Calculated properties

compound  symmetry  case  method  remark  result
Mn2Ga2Se5  -  atomically thin sheet, bilayer, parallel stacking, Se over Ga  r2SCAN+rVV10  doubtful  spin polarisation in the vicinity of the Fermi level 68.21 %
HfTiCl6  P-31m  -  r2SCAN+D3(BJ)  doubtful: the k-mesh, or the interpolation on it, may be too coarse  spin polarisation in the vicinity of the Fermi level 69.47 %; maximum site-projected spin moment 0.589 μ_B